According to DFT-PBEsol, Sr4PbTe3Se2 (Cm) has a highest phonon frequency at q = 0 for the cell used in the calculation of 150.5 1/cm, a mixing enthalpy with respect to I4/m Sr4PbSe5 and I4/m Sr4PbTe5 of 17.25 meV per atom and a directional harmonic mean hole mass ⟨1/mh*⟩⁻¹ of 0.267 m0.

At the PET-OMat-S (machine-learned potential) level, Li2TlGaTe4 (I-4) shows a C44 of 15.67 GPa, a polycrystalline Poisson's ratio ν (Hill average) of 0.298, an isotropic aggregate VP of 2.797 km/s, a polycrystalline shear wave velocity of 1.500 km/s and a Debye temperature derived from elastic moduli of 155.3 K.

According to TM, ordered HgSe0.2Te0.8 (I-4) has an average volume per atom of 33.6 Å^3/atom.

At the SOGGA level, BaFe2C2 (I4/mmm) (remark: without LO-TO splitting) shows a top zone-centre optical mode of 646 1/cm.

At the RPA@r²SCAN level, MgBr2 (R-3m) shows a formation energy of -1.88 eV per atom. When MgBr2 (hexagonal, P-3m1) is measured, the formation enthalpy is -1.811 eV/atom (298 K).

According to DFT (r2SCAN), Ga3PAs2 (I-4m2) (+1.2% biaxial strain in the (001) plane) (remark: without LO-TO splitting) has a top zone-centre optical mode of 349 1/cm.

At the SevenNet-l3i5+D3(BJ) (machine-learned potential) level, GaAsSiS (P3m1) shows a bulk modulus K of 41 GPa.

At the PET-MAD-S 1.6 (machine-learned potential) level, Cd2AsI (I-42d) shows a formation energy of -0.45 eV per atom.